Task: estimate the optB88-vdW//rev-vdW-DF2 result for atomic H adsorbed on Mo/N-terminated β-Mo2N(001) (remark: the same calculation in rev-vdW-DF2 missed its lab check).
Answer: reaction energy of formation from gaseous H₂ -0.40 eV

Q: What does PBEsol give for wurtzite-structure ZnO containing 4.17 at.% lithium and 4.17 at.% yttrium relative to total cations (unstressed single-domain crystal, disorder represented by a single Zn₄₄Li₂Y₂O₄₈ quasirandom cell) (remark: not checked against measurements)?
A: The C11 is 188 GPa, the C12 is 115 GPa, the C13 is 104 GPa, the C33 is 184 GPa and the C44 is 34 GPa.